Computed values

Within PBEsol on r2SCAN geometries, Ag at the Si position (Ag_Si) in iridium monosilicide (IrSi) [Pnma] (Δμ_i ≤ 0 and vacancy E_f ≥ 0 as the only bounds on the rich limits, no limits from other compounds) (remark: not checked against measurements) is found to have a defect formation energy of dissolved Ag, Ir-rich chemical potentials, bulk Ag reference of 2.04 eV and a defect formation energy of dissolved Ag, Si-rich chemical potentials, bulk Ag reference of 3.49 eV.
Within r²SCAN, Sc at the Rh position (Sc_Rh) in rhodium aluminide (RhAl) [Pm-3m] (Δμ_i ≤ 0 and vacancy E_f ≥ 0 as the only bounds on the rich limits, no limits from other compounds) (remark: not checked against measurements; may not be converged with the cell's size) is found to have a defect formation energy of dissolved Sc, Rh-rich chemical potentials, bulk Sc reference of 2.33 eV and a defect formation energy of dissolved Sc, Al-rich chemical potentials, bulk Sc reference of 0.55 eV.
Within HSE06 on r2SCAN geometries, an interstitial Ir in 42% H a-SiC:H (q = 0, ensemble mean over amorphous models, lowest-energy site in each) (remark: not checked against measurements; the glass is a bond-switching model; charge or spin leaves the guest in some cells) is found to have an incorporation energy relative to an isolated Ir atom of -5.69 eV.
Within optB86b-vdW on r2SCAN geometries, K on Si's site in TiSi [Pnma] (remark: not checked against measurements) is found to have a defect formation energy of dissolved K, chemical potentials fixed by bulk K and bulk Si of 6.50 eV.
Within optB86b-vdW on r2SCAN geometries, interstitial Cd in Ta5N6 [P63/mcm] (remark: not checked against measurements) is found to have a solution energy of Cd relative to bulk Cd of 4.28 eV.
Within PBEsol on r2SCAN geometries, Ga at the Ta position (Ga_Ta) in tantalum carbide (TaC) [Fm-3m] (Δμ_i ≤ 0 and vacancy E_f ≥ 0 as the only bounds on the rich limits, no limits from other compounds) (remark: not checked against measurements) is found to have a defect formation energy of dissolved Ga, Ta-rich chemical potentials, bulk Ga reference of 2.97 eV and a defect formation energy of dissolved Ga, C-rich chemical potentials, bulk Ga reference of 2.54 eV.
The O interstitial (O_i) in vanadium aluminum carbide (V2AlC) [P6_3/mmc] (most favorable position, O surrounded by 3 Al and 2 V atoms, with respect to O in gaseous O2) was studied in r2SCAN+rVV10 on rescaled r2SCAN geometries (remark: not checked against measurements), where its solution energy without ZPE correction equals -3.45 eV and its solution energy including r2SCAN zero-point energy equals -3.41 eV.
Pd at the Si position (Pd_Si) in molybdenum disilicide (MoSi2) [I4/mmm] (Δμ_i ≤ 0 and vacancy E_f ≥ 0 as the only bounds on the rich limits, no limits from other compounds) was studied in optB86b-vdW on r2SCAN geometries (remark: not checked against measurements; may not be converged with the cell's size), where its defect formation energy of dissolved Pd, Mo-rich chemical potentials, bulk Pd reference equals 1.31 eV and its defect formation energy of dissolved Pd, Si-rich chemical potentials, bulk Pd reference equals 2.00 eV.
N-site Au in Nb$_2$N [P-31m, no. 162] (most favorable crystallographically distinct site) was studied in optB86b-vdW on r2SCAN geometries (remark: not checked against measurements), where its defect formation energy of dissolved Au, chemical potentials set by bulk Au and N2 equals 8.27 eV.
molybdenum interstitial in amorphous Y2Si2O7 (total charge +2, E_F halfway between the band edges, sample mean over cells with the metal at each cell's lowest-energy site) was studied in r²SCAN (remark: not checked against measurements; a learned potential made the glass), where its solution energy relative to bulk Mo equals 2.39 eV and its incorporation energy relative to an isolated Mo atom equals -3.23 eV.
Within r2SCAN+rVV10 on r2SCAN geometries, an extra Mn atom in organosilicate glass (SiCOH) with CH2 as a quarter of its bridges (charge 0, mean over cells' lowest sites) (remark: not checked against measurements; the glass is a bond-switching model) is found to have a solution energy relative to bulk Mn of 1.94 eV and an incorporation energy relative to an isolated Mn atom of -1.52 eV.
Interstitial Be in MoP [P-6m2] was studied in PBEsol on r2SCAN geometries (remark: not checked against measurements), where its solution energy of Be relative to bulk Be equals 1.27 eV.
Pd on Ti's site in TiSi2 [Cmcm] was studied in optB86b-vdW on r2SCAN geometries (remark: not checked against measurements), where its defect formation energy of dissolved Pd, chemical potentials fixed by bulk Pd and bulk Ti equals 2.55 eV.
Within optB86b-vdW on r2SCAN geometries, Os at the N position (Os_N) in hafnium nitride (HfN) [Fm-3m] (Δμ_i ≤ 0 and vacancy E_f ≥ 0 as the only bounds on the rich limits, no limits from other compounds) (remark: not checked against measurements) is found to have a defect formation energy of dissolved Os, Hf-rich chemical potentials, bulk Os reference of 5.02 eV and a defect formation energy of dissolved Os, N-rich chemical potentials, bulk Os reference of 6.68 eV.
Within RPBE on r2SCAN geometries, an extra Au atom in amorphous Ru70Ta30 (relaxed from the largest voids, mean over sites) (remark: not checked against measurements; a learned potential made the glass) is found to have a solution energy relative to bulk Au of 0.54 eV and a solution energy at the transition state of the lowest-barrier hop (bulk Au reference) of 2.38 eV.
He trapped at a vacancy of C in Ti2AlC [P63/mmc] (He next to 3 Ti, including the vacancy's formation, He taken from He gas, removed C referred to the pure element) was studied in PBEsol on rescaled r2SCAN geometries (remark: not checked against measurements), where its solution energy without ZPE correction equals 5.23 eV and its solution energy including r2SCAN zero-point energy equals 5.31 eV.